Simulation summary

non-crystalline In-Ga oxide of metal composition In:Ga = 3:1, In atom (bonded to 5 O; 3.76 Å from the defect) at interstitial H (charge -1; as H on metal; nearest metals In at 1.8 Å, In at 2.1 Å, In at 2.3 Å, In at 2.8 Å and In at 3.5 Å) by r²SCAN (remark: not checked against measurements; a learned potential made the glass; usually not the lowest form at this charge; without the cell's charged background, about 0.2 eV higher per unit of positive charge; with the core hole its sign may differ) -> initial-state In 1s binding energy relative to the average for indium in the defect-free film -0.18 eV, ΔEB(In 1s, initial state) with respect to the same site in the defect-free cell -0.15 eV
non-crystalline Ga-Zn oxide of metal composition Ga:Zn = 5:1, O atom (bonded to 3 Ga at 1.86 to 1.98 Å), defect-free, melt-quenched sample 4 by r²SCAN (remark: such values missed their lab check; a learned potential made the glass) -> ¹⁷O C_Q 6.10 MHz, electric field gradient asymmetry parameter 0.05
the reaction Mo((CH3)3CN)2(N(CH3)2)2(g) + Si2H6(g) → MoSi2(s) + 2 (CH3)3CNH2(g) + 2 CH3NCH2(g) + 2 H2(g) by ωB97M(2) with measured sublimation enthalpies and rev-vdW-DF2's formation energy of the solid (remark: the same calculation in ωB97M-V missed its lab check) -> 298 K reaction enthalpy -1.74 eV
the transition state of the gas-phase protolysis Rh(EtCp)(CO)2 + CH3OH → Rh(CH3O)(CO)2 + EtCpH, singlet path; EtCpH: 1-ethylcyclopentadiene by ωB97X-D3(BJ) -> r(H–C) for the bond being formed 1.27 Å, Mayer bond order of the forming H-C bond 0.61
substrate-free Hf0.5Zr0.5O2 film 6 cation layers thick, cut parallel to the (100) plane of the antipolar Pbca crystal, indexed with a = 10.0 Å, b = 5.2 Å, c = 5.1 Å, alternating Hf/Zr layers, coverage of 1 NH3 per 27 Å² surface cell on each side by PBEsol on r2SCAN+rVV10 geometries (remark: not checked against measurements; sensitive to the arrangement of H) -> magnitude of the vacuum-level step across the film 0.01 eV
gas-phase proton-transfer reaction BCl2NH2 + NH3 → BCl(NH2)2 + HCl by ωB97X-D3(BJ) -> B-N bond length in the first product (bond formed by the reaction) 1.41 Å, Mayer's bond order for the new boron-nitrogen bond in the first-listed product 1.45, Hirshfeld charge of B in the first product 0.19 e, newly formed H–Cl bond distance in product 2 1.28 Å, Mayer's bond order for the new hydrogen-chlorine bond in the second-listed product 0.99
H–Ge(100)(2×1) with one Ge–H bond per dimer atom, C atom (in C4H12NSi; bonded to 2 H, N and C; one of 2 alike) of the adsorbed product of the step Ge-H* + SiH2(NEt2)2 → Ge-SiH2(NEt2)* + HNEt2, surface concentration Γ = 0.78 nm⁻² by HSE06 ΔSCF on r2SCAN+rVV10 geometries (remark: its lab check passed, but had no case like this; the product may have lower forms) -> EB(C 1s) (adsorbate-free surface E_vac = 0, calibrated to one experimental line) 290.53 eV
Si–O bond cleavage in Si(OSiH3)2(OH)-OSiH3 (SiO2 cluster model) by HF with H3PO4 in aqueous solution, associative reaction path, 1 M etchant as a preformed complex, 3 added explicit waters by LC-ωPBE-D3(BJ)/SMD//B3LYP-D4 (remark: this method missed its lab check) -> ΔG for forming the first intermediate, an adduct, from the separate reactants at 25 °C 36.9 kJ/mol